{"compound": "Ba3Sc4O9", "space_group": "R-3m", "method": "r2SCAN", "minimum direct band gap in r2SCAN (starting point of the model) [eV]": 4.24}